the Sr-Ag-Zn-Al compound Sr$_2$AgZn$_4$Al$_3$ (P$\bar{4}$m2) was studied in DFT (r2SCAN), where its number of 4d electrons per silver atom in filled states equals 9.8, its barycentre of the filled part of the Ag 4d band referenced to the Fermi energy equals -5.11 eV, its number of 3d electrons per zinc atom in filled states equals 10, its barycentre of the filled part of the Zn 3d band referenced to the Fermi energy equals -7.48 eV, its number of 3p electrons per aluminum atom in filled states equals 3.2 and its barycentre of the filled part of the Al 3p band referenced to the Fermi energy equals -2.22 eV.
Within DFT (r2SCAN), Sr2MgSn8 (P4/mmm) is found to have an average partial charge on strontium by Bader partitioning of 1.31 e, an average partial charge on magnesium by Bader partitioning of 1.54 e and an average partial charge on tin by Bader partitioning of -0.52 e.
BiC$_2$NaO$_6$ (C2/c) was studied in r²SCAN shifted to the HSE06 gap, where its direct optical absorption onset E$_{onset}$ at 1 μm⁻¹ equals 5.46 eV, its calculated absorption onset energy minus bandgap equals 0.00 eV, its direct optical absorption onset E$_{onset}$ at 10 μm⁻¹ equals 5.62 eV, its α$_{dir}$(589 nm) equals 0.00 per μm and its η$_{max}$ of an ideal 0.5 μm thick solar cell (direct transitions only) equals 0.0 %.
Within r²SCAN shifted to the HSE06 gap, Ba5Ga6H2 (P-3c1) is found to have a refractive index n (λ → ∞) of 3.79, an electronic dielectric constant of 14.4, a real part of the complex refractive index at 589 nm of 4.19, a long-wavelength refractive-index anisotropy of 0.073, a birefringence Δn at 589 nm of 0.003 and a direct optical absorption onset E$_{onset}$ at 1 μm⁻¹ of 1.21 eV.
the Sm-Cd-Tl compound SmCdTl (P6$_3$/mmc) was studied in DFT (r2SCAN), where its volume per atom equals 26.0 Å³ per atom.
Within DFT (r2SCAN), the Y-Co compound Y$_4$Co (Fdd2) is found to have a shortest Y–Co distance of 2.62 Å.
Within DFT (r2SCAN), the scandium gallium tin nitride Sc$_4$GaSnN (Cmcm) is found to have an average partial charge on scandium by Bader partitioning of 1.54 e, an average partial charge on gallium by Bader partitioning of -2.10 e, an average partial charge on tin by Bader partitioning of -2.07 e and an average partial charge on nitrogen by Bader partitioning of -1.98 e.
the La-Mg-In compound La$_5$Mg$_2$In (I4/mmm) was studied in DFT (r2SCAN), where its volume per atom equals 32.5 Å³ per atom.
Within r²SCAN+rVV10, the Mg-Bi compound MgBi (P2$_1$2$_1$2$_1$) is found to have an average partial charge on magnesium by Bader partitioning of 1.49 e and an average partial charge on bismuth by Bader partitioning of -1.49 e.
Within r²SCAN+rVV10, the thorium plutonium bromide ThPuBr$_6$ (R$\bar{3}$) is found to have a magnetization of 0.25 T.
Within r²SCAN+U, Ba$_4$CaCr$_4$Cu$_2$F$_{28}$ (C2) is found to have a formation enthalpy of -3.27 eV per atom.
Within r²SCAN+rVV10, K3Sb2 (C2/c) is found to have a density of states at the Fermi level with spin-orbit coupling of 0.75 per eV per atom.
Within DFT (r2SCAN), the La-Cu-Ga compound LaCu$_2$Ga$_2$ (I4/mmm) is found to have an absolute value of eQV_zz/h at the copper nucleus of 6.52 MHz, a highest pure quadrupole resonance frequency of copper of 3.26 MHz, a V$_{zz}$ at the Ga nucleus of -5.56 ×10²¹ V/m², a (V$_{xx}$ − V$_{yy}$)/V$_{zz}$ at the Ga site of 0.00, an absolute value of eQV_zz/h at the gallium nucleus of 23.0 MHz and a highest pure quadrupole resonance frequency of gallium of 11.5 MHz.
Within hybrid DFT (HSE06), LiRaYS3 (Cmcm) is found to have a calculated direct band gap of 3.06 eV, a calculated band gap including spin-orbit coupling of 2.80 eV and a calculated lowest direct energy gap with spin–orbit effects of 3.06 eV.
Within DFT (r2SCAN), CsPo2O6 (Fd-3m) is found to have a shortest Po–O distance of 2.08 Å and a shortest Cs–O distance of 3.33 Å.
Within DFT (r2SCAN), the nickel manganese selenide Ni$_2$MnSe$_4$ (C2/m) is found to have a formation enthalpy of -0.47 eV per atom.
Within DFT (r2SCAN), the Ba-Sr-Zn compound Ba$_4$Sr$_3$Zn (P4/mmm) is found to have a B$_0$ of 12 GPa.
Within DFT (r2SCAN), the Ta-Mn-Zn compound TaMn$_4$Zn (F$\bar{4}$3m) is found to have an abs(m$_{spin}$) on Mn (SOC) of 2.39 μ_B.
Within r²SCAN+rVV10, C$_{13}$H$_{18}$N$_4$S (P$\bar{1}$) is found to have a CBM effective mass of 22.00 m0.
the strontium cerium bismuth oxide Sr$_2$CeBiO$_6$ (P2$_1$/c) was studied in DFT (r2SCAN), where its formation enthalpy equals -2.68 eV per atom.
Within DFT (r2SCAN), the Ag-Al compound AgAl$_2$ (P3m1) is found to have an imaginary part of the interband dielectric function at 3 eV of 12 and an imaginary part of the interband dielectric function at 5 eV of 2.8.
Within DFT (r2SCAN), the Sc-Rh-Al compound ScRhAl$_2$ (Cmcm) is found to have a shortest Rh–Al distance of 2.51 Å and a shortest Sc–Rh distance of 2.64 Å.
the copper platinum tantalum oxide CuPtTaO$_6$ (P4$_2$nm) was studied in hybrid DFT (HSE06), where its calculated bandgap energy equals 1.48 eV.
Within DFT (r2SCAN), the copper manganese tin sulfide CuMn$_3$Sn$_2$S$_8$ (R3m) is found to have an abs(m$_{spin}$) on Mn (SOC) of 4.06 μ_B.